{"compound": "La2NbRh4As3 (lanthanum niobium rhodium arsenide)", "space_group": "P-4m2", "method": "DFT (r2SCAN)", "bulk modulus B [GPa]": 148}
{"compound": "Ra2UO3N", "space_group": "Immm", "method": "DFT (r2SCAN)", "atomic volume [Å³/atom]": 19.4}
{"compound": "MnSO4", "space_group": "F-43m", "method": "r²SCAN+U", "3d-projected electron count per Mn site in the occupied bands": 5.2, "occupied Mn 3d band center relative to the valence band maximum [eV]": -1.47, "3p-projected electron count per S site in the occupied bands": 1.2, "occupied S 3p band center relative to the valence band maximum [eV]": -6.59, "2p-projected electron count per O site in the occupied bands": 5.0, "occupied O 2p band center relative to the valence band maximum [eV]": -3.30}
{"compound": "RaCrN3 (radium chromium nitride)", "space_group": "P21/m", "method": "DFT (r2SCAN)", "atomic volume [Å³/atom]": 15.8}